According to r2SCAN meta-GGA, MgS [#186] has an rms atomic displacement of magnesium per Cartesian direction at 0 K of 0.060 Å and an rms atomic displacement of sulfur per Cartesian direction at 0 K of 0.054 Å.
According to r²SCAN+rVV10, Pd(AsF6)2 [#2] has an rms atomic displacement of palladium per Cartesian direction at 0 K of 0.039 Å, an rms atomic displacement of arsenic per Cartesian direction at 0 K of 0.039 Å and an rms atomic displacement of fluorine per Cartesian direction at 0 K of 0.065 Å.